First-principles data

Crystal & Symmetry & System & Theory & Remark & A$_{iso}$(²⁹Si) [MHz] & Axial spin-dipolar term b of the ²⁹Si A-tensor (A∥ = a$_{iso}$ + 2b) [MHz] \\
\hline
diamond cubic Si & Fd-3m & Te on Si's site, charge +1, spin 1/2, about Td symmetry, nucleus: Si with 3 Si at 2.34 Å and 1 Te at 2.65 Å, with the most spin, mean of 4 alike & r2SCAN on HSE06 geometries & probably depends on the cell's size; sensitive to the k-mesh; the isotropic part lacks core polarization & -17.5 & -10.1 \\